Calculated properties

Cs2Sn2Cl3Br3 in P-4m2, #115 | DFT (PBEsol) | atomic volume 35.9 Å^3/atom
CuSbOSe in R3m, #160 | DFT (PBEsol) | atomic volume 18.1 Å^3/atom
InN (indium nitride), under biaxial strain of -2.25% in the (0001) plane, other dimensions fixed | DFT (PBEsol) | minimum optical phonon frequency ω_min at the Γ point (imaginary modes negative) 77.71 cm⁻¹
diopside (CaMgSi2O6) in C2/c, +1.5% uniaxial strain along [010], other dimensions held | PBE0@PBE | calculated E_gap 7.43 eV